Computed values

orthorhombic RbKAuP [Amm2, #38], Sn_P (4-fold site), substitution level 1/8; r²SCAN+D3(BJ)-ATM; calculated widest gap near the Fermi level 0.773 eV; calculated gap between filled and empty levels 0.219 eV
NaCl-type SnSe, W_Sn, substitution level 1/16; PBEsol (remark: doubtful: the moment doesn't fit the electron count, so bands are partly filled on this k-mesh); net spin moment of the cell 2.445 μB; largest spin moment on one atom 1.576 μB
Co3Zn [P-6m2], (11-20) surface, 7.5 Å film; HSE06 (remark: doubtful: the cells may be in different spin or electronic states, so their differences needn't come from the stated change); work function 4.3 eV
tetragonal CsAgCdTe2 [I-4m2, #119], Al_Cd, substitution level 1/5; HSE06 (remark: doubtful: it includes the strain energy of another functional's geometry); substitution energy 1.2 eV
orthorhombic LaCo2Ga5 [Immm, #71]; SOGGA; energy of formation -0.5 eV/atom
monoclinic Hg2SeS [Cm, #8]; SOGGA; transverse speed of sound in a polycrystal 1.341 km/s; elastic Debye temperature 150.6 K
trigonal Y2ZrZn3 [P-3m1, #164], V_Y×, simulation box of 36 atoms; HSE06; density of states within about 0.4 eV of the Fermi level 0.733 states/eV per atom
rhombohedral SrPuO4 [R-3m, #166], V_O× (10-fold site), simulation box of 24 atoms; r2SCAN; net spin moment of the cell 10 μB; largest spin moment on one atom 3.259 μB
TiNbGaC [P-6m2], neutral C interstitial, 32-atom cell, from the pure elements; r²SCAN+SOC (remark: doubtful: it includes the strain energy of another functional's geometry); defect formation energy 2.5 eV
RuWNiCuAl4 [Fmm2]; PBEsol; transverse speed of sound in a polycrystal 3.208 km/s; elastic Debye temperature 449.6 K
tetragonal La2RuAgC [P4/mmm, #123], Cd_Ag, substitution level 1/6; HSE06; density of states within about 0.4 eV of the Fermi level 0.402 states/eV per atom
InSnSe3 [P-31m], sheet, 2 layers; r²SCAN+D3(BJ); calculated smallest direct gap 1.155 eV